First-principles data

Formula; System; Functional; Remark; Energy relative to the polar Pca21 film [meV per formula unit]
HfO2 in the centrosymmetric, antipolar orthorhombic Pbca structure; epitaxially strained to the (111) plane of the polar phase at +2% biaxial strain, in its own lowest-energy orientation; r²SCAN; not checked against measurements; -3.7
Sc-substituted polar orthorhombic Hf0.5Zr0.5O2 with Sc on 6.25% of cation sites and 1.56% of the O sites vacant to compensate it; Hf15Zr15Sc2O63 SQS supercell, one configuration, matched to the polar phase's (001) plane at -1% biaxial strain, own lowest-energy orientation; HSE06 on r²SCAN+rVV10 geometries; not checked against measurements; 0.0